Computed values

Compound  Case  Theory  Remark  Effective CN in cation plane 1, numbered from the surface inward and averaged over both faces  Effective CN in cation plane 2, numbered from the surface inward and averaged over both faces  Effective CN in cation plane 3, numbered from the surface inward and averaged over both faces
free-standing (100) slab of polar orthorhombic (Pca21) ZrO2 with 6 cation layers  polar c axis, 1 × (3 O → 2 N) per 26 Å² cell on each surface  r2SCAN+rVV10  not checked against measurements  4.9  6.0  6.8
unsupported 6-cation-layer slab model of the rutile (P42/mnm) TiO2 (100) surface  2 by 2 cell, each surface having taken up 5 HF for every 54 Å²  r2SCAN+rVV10  not checked against measurements  5.6  5.8  5.9